First-principles data

We ran r2SCAN meta-GGA on Lu substituting for Pt in half-Heusler TiPtGe [F-43m] (1 in 8) and found that its net magnetic moment of the simulation cell (spin only) is 3 μB and its maximum local spin moment is 1.240 μB.
When a neutral As antisite on the In site (site 4 of 6) in monoclinic In6P3AsSb2 [Pm] (periodic cell with 24 atoms) is calculated with HSE06 hybrid DFT (remark: doubtful), the net magnetic moment of the simulation cell (spin only) is 0.250 μB and the maximum local spin moment is 0.039 μB.
When Bi substituting for Ti in Ti2GeO6 [P42/mnm] (1 in 8) is calculated with rev-vdW-DF2 (remark: doubtful), the net magnetic moment of the simulation cell (spin only) is 0.327 μB and the maximum local spin moment is 0.058 μB.
We ran GGA-PBEsol on Fe substituting for V in MgV2P2O10 [C2/m] (1 in 6) and found that its net magnetic moment of the simulation cell (spin only) is 9 μB and its maximum local spin moment is 3.378 μB.